First-principles data

Hg₆S₅Se in P3m1 was studied in DFT (PBE) (remark: doubtful: it includes the strain energy of another functional's geometry), where its formation enthalpy equals -0.18 eV per atom.
ScNbGa2 in Pmmm was studied in SCAN, where its N(E) within ~0.2 eV of E_F equals 0.544 states/eV per atom and its Fermi-surface average of v_F equals 4.480 10⁵ m/s.